{"compound": "Sm3Cu3Sb4", "space_group": "I-43d", "method": "r²SCAN", "mean on site force constant (Sm) [N/m]": 97, "mean on site force constant (Cu) [N/m]": 87, "mean on site force constant (Sb) [N/m]": 116}
{"compound": "Mn(N2H4)(SO4)", "space_group": "Pccn", "method": "r²SCAN", "mean on site force constant (Mn) [N/m]": 133, "mean on site force constant (N) [N/m]": 755, "mean on site force constant (H) [N/m]": 278, "mean on site force constant (S) [N/m]": 1211, "mean on site force constant (O) [N/m]": 347}
{"compound": "SrCl2·6H2O", "space_group": "P321", "method": "r2SCAN+rVV10", "mean on site force constant (Sr) [N/m]": 130, "mean on site force constant (O) [N/m]": 561, "mean on site force constant (H) [N/m]": 269, "mean on site force constant (Cl) [N/m]": 45}
{"compound": "karrooite (MgTi2O5)", "method": "r²SCAN", "mean on site force constant (Mg) [N/m]": 173, "mean on site force constant (Ti) [N/m]": 376, "mean on site force constant (O) [N/m]": 226}
{"compound": "HIO3", "space_group": "P2_12_12_1", "method": "r2SCAN+rVV10", "mean on site force constant (H) [N/m]": 218, "mean on site force constant (I) [N/m]": 565, "mean on site force constant (O) [N/m]": 261}
{"compound": "rutile FeF2", "method": "r2SCAN+U", "mean on site force constant (Fe) [N/m]": 189, "mean on site force constant (F) [N/m]": 106}
{"compound": "x-Ca2SiO4", "space_group": "P2_1/c", "method": "r²SCAN", "mean on site force constant (Ca) [N/m]": 147, "mean on site force constant (Si) [N/m]": 743, "mean on site force constant (O) [N/m]": 266}
{"compound": "Ca2YSbO6", "space_group": "Pc", "method": "r²SCAN", "mean on site force constant (Ca) [N/m]": 150, "mean on site force constant (Y) [N/m]": 217, "mean on site force constant (Sb) [N/m]": 601, "mean on site force constant (O) [N/m]": 191}
{"compound": "TaFeRuGa", "space_group": "F-43m", "method": "r²SCAN", "mean on site force constant (Ta) [N/m]": 270, "mean on site force constant (Fe) [N/m]": 185, "mean on site force constant (Ru) [N/m]": 281, "mean on site force constant (Ga) [N/m]": 161}
{"compound": "GaTeCl", "space_group": "Pnnm", "method": "r2SCAN+rVV10", "mean on site force constant (Ga) [N/m]": 157, "mean on site force constant (Te) [N/m]": 127, "mean on site force constant (Cl) [N/m]": 79}
{"compound": "MgZn2-type BaMg2", "method": "r²SCAN", "mean on site force constant (Ba) [N/m]": 36, "mean on site force constant (Mg) [N/m]": 34}
{"compound": "Sr2SiSe2S2", "space_group": "P2_1/m", "method": "r2SCAN+rVV10", "mean on site force constant (Sr) [N/m]": 64, "mean on site force constant (Si) [N/m]": 291, "mean on site force constant (Se) [N/m]": 102, "mean on site force constant (S) [N/m]": 144}
{"compound": "SrTiTeO6", "space_group": "P-31c", "method": "r²SCAN", "mean on site force constant (Sr) [N/m]": 94, "mean on site force constant (Ti) [N/m]": 359, "mean on site force constant (Te) [N/m]": 746, "mean on site force constant (O) [N/m]": 230}
{"compound": "BaYFeO4", "space_group": "Pnma", "method": "r2SCAN+U", "mean on site force constant (Ba) [N/m]": 107, "mean on site force constant (Y) [N/m]": 240, "mean on site force constant (Fe) [N/m]": 262, "mean on site force constant (O) [N/m]": 152}
{"compound": "BaMg3Sn2", "space_group": "C2/m", "method": "r²SCAN", "mean on site force constant (Ba) [N/m]": 43, "mean on site force constant (Mg) [N/m]": 57, "mean on site force constant (Sn) [N/m]": 77}
{"compound": "YInTeO6", "space_group": "P-31c", "method": "r²SCAN", "mean on site force constant (Y) [N/m]": 181, "mean on site force constant (In) [N/m]": 298, "mean on site force constant (Te) [N/m]": 747, "mean on site force constant (O) [N/m]": 221}
{"compound": "ScNbO4", "space_group": "C2/m", "method": "r²SCAN", "mean on site force constant (Sc) [N/m]": 265, "mean on site force constant (Nb) [N/m]": 550, "mean on site force constant (O) [N/m]": 222}
{"compound": "Sr2Pt3O9", "space_group": "I23", "method": "r²SCAN", "mean on site force constant (Sr) [N/m]": 85, "mean on site force constant (Pt) [N/m]": 694, "mean on site force constant (O) [N/m]": 223}
{"compound": "ZrGe", "space_group": "Pnma", "method": "r²SCAN", "mean on site force constant (Zr) [N/m]": 173, "mean on site force constant (Ge) [N/m]": 156}
{"compound": "Ca3AlN3", "space_group": "P2_1/c", "method": "r²SCAN", "mean on site force constant (Ca) [N/m]": 130, "mean on site force constant (Al) [N/m]": 334, "mean on site force constant (N) [N/m]": 181}
{"compound": "ordered Hg0.5Cd0.5Te", "space_group": "I-42d", "method": "r2SCAN+rVV10", "mean on site force constant (Hg) [N/m]": 62, "mean on site force constant (Cd) [N/m]": 75, "mean on site force constant (Te) [N/m]": 104}
{"compound": "ordered Mg0.75Zn0.25Se", "space_group": "P-43m", "method": "r2SCAN+rVV10", "mean on site force constant (Mg) [N/m]": 102, "mean on site force constant (Zn) [N/m]": 91, "mean on site force constant (Se) [N/m]": 120}
{"compound": "LiB13C2", "space_group": "Imma", "method": "r²SCAN", "mean on site force constant (Li) [N/m]": 25, "mean on site force constant (B) [N/m]": 376, "mean on site force constant (C) [N/m]": 552}
{"compound": "K2Na3P3O10", "space_group": "C2/c", "method": "r²SCAN", "mean on site force constant (K) [N/m]": 46, "mean on site force constant (Na) [N/m]": 48, "mean on site force constant (P) [N/m]": 1035, "mean on site force constant (O) [N/m]": 351}